DFT results

Compound; Symmetry; Theory; Net moment [μB/atom]
TaCrGe; P4/nmm, No. 129; r2SCAN; 0.00
Pt2Be; Cmcm, No. 63; PBEsol; 0.00